DFT results

r2SCAN meta-GGA run on Ba2AgAuBi2 (Pmmn) finished: crystallographic density D_x = 8.29 g/cc, energy above the convex hull of competing phases = 3 meV atom⁻¹, crystal binding energy relative to isolated atoms = 3.35 eV per atom, total density of states (TDOS) at E_F = 0.032 per eV per atom